DFT results

Q: What does PBEsol on HSE06 geometries give for a vacancy of Sn next to interstitial H in rutile SnO2 (P42/mnm) (charge -2, spin 1/2, about C1 symmetry, nucleus: Sn with 6 O at 2.05 to 2.08 Å, 4.0 Å from the atom with the most spin)?
A: The net spin on the atom (in its Voronoi cell) is -0.001 electrons.

Task: estimate the DD-PBE0 on HSE06 geometries result for the H_i–V_Hf pair in zircon-type HfSiO4 (charge 0, spin 1/2, about C1 symmetry, nucleus: Hf with 8 O at 1.99 to 2.40 Å, 2.4 Å from the atom with the most spin) (remark: this charge is never the stable one).
Answer: net spin on the atom (in its Voronoi cell) -0.007 electrons

Q: What does r²SCAN on HSE06 geometries give for the Si_i–In_Si pair in c-Si (charge 0, spin 1/2, about Cs symmetry, nucleus: Si with 3 Si at 2.34 to 2.35 Å and 1 In at 2.59 Å, 2.94 Å from the atom with the most spin) (remark: probably depends on the cell's size)?
A: The net spin on the atom (in its Voronoi cell) is 0.032 electrons.

Task: estimate the r²SCAN on HSE06 geometries result for O_i in low quartz (SiO2) (charge -1, spin 1/2, about C1 symmetry, nucleus: O with 2 Si at 1.70 to 1.82 Å, part of the defect and with the most spin).
Answer: net spin on the atom (in its Voronoi cell) 0.532 electrons